monoclinic OsNb2Ti8 [#12]; r2SCAN; volume: 17 Å³/atom
TiPN3 [C2/c]; HSE06; theoretical band gap: 1.7 eV
B4 magnesium selenide; diffusion Monte Carlo on cohesion (with LDA's fixed nodes); cohesive energy by diffusion Monte Carlo: 3.60 eV per atom [measured: MgSe (phase not stated): cohesive energy = 662 kJ/mol (heats of formation)]
hexagonal SnZnLa(10-14) slab [#194]; r2SCAN; work function: 3.7 eV